Task: estimate the rev-vdW-DF2 result for the dissociation of adsorbed cyclo[C(CH2CH3)(SiI2)CHCHCHCH] into adsorbed EtCp and SiI2 on the Co/Si-terminated (110) surface of CoSi2.
Answer: C-Si distance in the transition state (breaking bond) 2.58 Å, magnitude of the transition state's imaginary frequency (rigid slab) 99 cm-1, net Bader charge on the adsorbate in the transition state -0.26 e and zero-point correction to the forward barrier -0.05 eV

Task: estimate the rev-vdW-DF2 result for the reaction SiCH3* → CH3* + Si* on Ni/Si-terminated NiSi(010) (axes b < a < c).
Answer: C-Si distance in the transition state (breaking bond) 2.08 Å, magnitude of the transition state's imaginary frequency (rigid slab) 94 cm-1, net Bader charge on the adsorbate in the transition state -0.02 e and zero-point correction to the forward barrier -0.04 eV

Task: estimate the rev-vdW-DF2 result for the reaction SiH3CH3* → CH3* + SiH3* on Si-terminated tetragonal MoSi2(112) precovered with 4.0 N(CH3)2 per nm² (1.24 nm² cell) (remark: the barrier may be too low, as DFT didn't follow the whole path).
Answer: C-Si distance in the transition state (breaking bond) 2.65 Å, magnitude of the transition state's imaginary frequency (rigid slab) 405 cm-1, net Bader charge on the adsorbate in the transition state -0.37 e and zero-point correction to the forward barrier -0.11 eV

Task: estimate the rev-vdW-DF2 result for SiF3CH3(ads) → CH3(ads) + SiF3(ads) on mixed-terminated (Si/Ti) Ti5Si3(0001) (remark: the program warned about an electronic state).
Answer: C-Si distance in the transition state (breaking bond) 2.85 Å, magnitude of the transition state's imaginary frequency (rigid slab) 76 cm-1, net Bader charge on the adsorbate in the transition state -1.26 e and zero-point correction to the forward barrier -0.05 eV